Computed values

Within DFT-r2SCAN, orthorhombic Au4GeInSb2 (Fmmm, no. 69) is found to have a shortest Au–Ge bond length of 2.72 Å, a shortest Au–In bond length of 2.81 Å and a shortest Au–Sb bond length of 2.81 Å. tetragonal AlTi2W (P4/mmm, no. 123) was studied in DFT-r2SCAN, where its number of 3d electrons per titanium atom in filled states equals 2.9, its centre of gravity of the occupied Ti 3d states with respect to the Fermi energy equals -1.60 eV, its number of 5d electrons per tungsten atom in filled states equals 5.1, its centre of gravity of the occupied W 5d states with respect to the Fermi energy equals -1.82 eV, its number of 3p electrons per aluminum atom in filled states equals 2.5 and its centre of gravity of the occupied Al 3p states with respect to the Fermi energy equals -2.56 eV. monoclinic H3PtSr (C2/c, no. 15) was studied in DFT-r2SCAN, where its number of 5d electrons per platinum atom in filled states equals 9.1, its barycentre of the filled part of the Pt 5d band referenced to the valence band edge E_v equals -2.20 eV, its number of 1s electrons per hydrogen atom in filled states equals 1.4 and its barycentre of the filled part of the H 1s band referenced to the valence band edge E_v equals -3.94 eV. Within DFT-r2SCAN, HoCu4In (F-43m) is found to have an electric field gradient (EFG) V_zz at holmium nuclei of 0.00 ×10²¹ V/m², an electric field gradient (EFG) V_zz at copper nuclei of -5.60 ×10²¹ V/m², an asymmetry parameter of the electric field gradient at Cu of 0.00, a magnitude of the Cu quadrupole coupling constant of 29.8 MHz, a highest ν_NQR(Cu) of 14.9 MHz and an electric field gradient (EFG) V_zz at indium nuclei of 0.00 ×10²¹ V/m². Within DFT-r2SCAN, Fe2PtCu (I4/mmm) is found to have an iron 3d density of states at the Fermi energy per eV per iron atom of 0.68, a platinum 5d density of states at the Fermi energy per eV per platinum atom of 0.32 and a copper 3d density of states at the Fermi energy per eV per copper atom of 0.15. Within r²SCAN+U, BaMnF5 (P212121) is found to have a dE_g/dP of -3.5 meV/GPa, a calculated ∂E_g/∂(ln V) of 0.15 eV, a calculated rate of change of the minimum vertical gap with the natural logarithm of volume of -0.05 eV, a logarithmic volume derivative of the magnetic moment of 0.02 and a bulk modulus under hydrostatic loading of 44.1 GPa. tetragonal AgIn2Se4 (P-42m, no. 111) was studied in r²SCAN+rVV10, where its spectral reflectance R(λ) at 450 nm equals 22 %, its spectral reflectance R(λ) at 550 nm equals 17 %, its spectral reflectance R(λ) at 633 nm equals 13 % and its spectral reflectance R(λ) at 650 nm equals 13 %. Sr3Ag11 (Immm) was studied in DFT-r2SCAN, where its real part of the dielectric function at 633 nm equals -13 and its ε″(633 nm) equals 9.0. Within DFT-r2SCAN, orthorhombic MoN2Y (Pnma, no. 62) is found to have a reflectance trough wavelength of 580 nm and a R at the reflectance dip of 36 %. Within r²SCAN+rVV10, orthorhombic AgFrPaS3 (Cmcm, no. 63) is found to have an electron DOS mass m_de of 11 m_e, an electron effective density of states (Nc) at 300 K of 8.7e+20 cm⁻³, a gap to the next-higher conduction band in the same spin channel of 0.00 eV, a hole DOS effective mass of 24 m_e, a valence-band effective DOS at 300 K of 3e+21 cm⁻³ and an energy separation to the next valence band of the same spin of 0.00 eV. orthorhombic AlGeLaY (Amm2, no. 38) was studied in DFT-r2SCAN, where its local magnetic moment on La equals 0.10 Bohr magnetons and its local magnetic moment on Y equals 0.12 Bohr magnetons. Within r²SCAN+rVV10, hexagonal Bi5La3Ti (P6_3/mcm, no. 193) is found to have a DOS at E_F of 0.33 per eV per atom. Within DFT-r2SCAN, tetragonal Ga2GeSe (I-42d, no. 122) is found to have an ab-plane effective electron mass of 0.061 m_e and an effective electron mass in the c direction of 0.062 m_e. tetragonal Au3Ca2Ga4Mg (P-4m2, no. 115) was studied in DFT-r2SCAN, where its intraband plasma frequency equals 5.92 eV, its √⟨v_F²⟩ equals 7.89 ×10⁵ m/s, its figure of merit ρ_0λ equals 11.3 ×10⁻¹⁶ Ω m², its minimum unscreened plasma frequency equals 5.36 eV, its maximum plasma frequency equals 6.18 eV and its figure of merit ρλ along the optimal transport axis equals 10.1 ×10⁻¹⁶ Ω m². monoclinic Au2Pd6Ti (C2/m, no. 12) was studied in DFT-r2SCAN, where its real part of the dielectric function at 633 nm equals -8.1 and its ε″(633 nm) equals 29. CuAu5Zn4 (P4/mmm) was studied in DFT-r2SCAN, where its σ_abs/V for a small spherical nanoparticle in water at λ = 400–700 nm equals 19 μm²/μm³ and its σ_abs/V for a small spherical nanoparticle in water at λ = 700–1350 nm equals 0.90 μm²/μm³. MgCdZn2Se4 (I-42m) was studied in r²SCAN+rVV10, where its Pugh's ratio B/G equals 2.82, its longitudinal sound velocity v_L equals 4.22 km/s, its shear wave velocity equals 2.07 km/s, its mean acoustic wave velocity equals 2.33 km/s, its T_D equals 238 K and its minimal lattice thermal conductivity (k_min) equals 0.55 W m-1 K-1. Within r²SCAN+rVV10, monoclinic GeSc5Te5 (C2/m, no. 12) is found to have a σ_abs/V for a small spherical nanoparticle in water at λ = 400–700 nm of 12 μm²/μm³ and a σ_abs/V for a small spherical nanoparticle in water at λ = 700–1350 nm of 4.1 μm²/μm³. Within DFT-r2SCAN, cubic Ge6Ir7Tm4 (Im-3m, no. 229) is found to have an elastic stiffness constant C11 of 317 GPa, an elastic stiffness constant C12 of 113 GPa and an elastic stiffness constant C44 of 116 GPa. cubic Ge6Os7Sc4 (Im-3m, no. 229) was studied in DFT-r2SCAN, where its interband imaginary permittivity ε″ at 3 eV equals 17 and its interband imaginary permittivity ε″ at 5 eV equals 9.7. Ca2IrIn8 (P4/mmm) was studied in DFT-r2SCAN, where its shortest Ir–In bond length equals 2.77 Å, its shortest In–In distance equals 2.97 Å and its shortest Ca–In bond length equals 3.24 Å. Within r²SCAN+U, monoclinic F12NaRb2Ti3 (P2_1/m, no. 11) is found to have a calculated direct band gap of 2.03 eV. orthorhombic CaGa2Y (Amm2, no. 38) was studied in DFT-r2SCAN, where its number of 4d electrons per yttrium atom in filled states equals 1.9, its centre of gravity of the occupied Y 4d states with respect to the Fermi energy equals -1.51 eV, its number of 4s electrons per gallium atom in filled states equals 1.2, its centre of gravity of the occupied Ga 4s states with respect to the Fermi energy equals -5.96 eV, its number of 4p electrons per gallium atom in filled states equals 2.7 and its centre of gravity of the occupied Ga 4p states with respect to the Fermi energy equals -1.59 eV. Ti6Co5Rh (Immm) was studied in DFT-r2SCAN, where its net magnetic moment μ equals 0.44 μ_B/atom.